HfZrS3Te [P-3m1] was studied in DFT-r2SCAN, where its DOS within ~0.4 eV of EF equals 0.253 states/eV per atom.